Simulation summary

r2SCAN+rVV10 run on Cu on Ru(0001)-supported pseudomorphic bilayer Ag (one adatom) (remark: the adatom is metastable, as it's lower once it enters or rearranges the surface; the added element's arrangement is assumed) finished: energy change on exchange with a surface atom = -0.706 eV
GGA-PBEsol run on a single Co adatom on two layers of pseudomorphic Cu on Rh(111) (remark: the added element's arrangement is assumed) finished: energy change on exchange with a surface atom = -0.581 eV
GGA-PBEsol run on single W atom adsorbed on Pd(100) (remark: the adatom is metastable, as it's lower once it enters or rearranges the surface) finished: energy change on exchange with a surface atom = -1.659 eV
RPBE run on single Ti atom adsorbed on Fe(100) (remark: functionals disagree on its spin) finished: energy change on exchange with a surface atom = -0.353 eV
r2SCAN+rVV10 run on single Si atom adsorbed on Al(110) finished: energy change on exchange with a surface atom = 0.476 eV
r2SCAN+rVV10 run on a single Zr adatom on Au(100) (remark: the adatom is metastable, as it's lower once it enters or rearranges the surface) finished: energy change on exchange with a surface atom = -1.268 eV
r2SCAN+rVV10 run on single Hf atom adsorbed on Pt(100) finished: energy change on exchange with a surface atom = -0.639 eV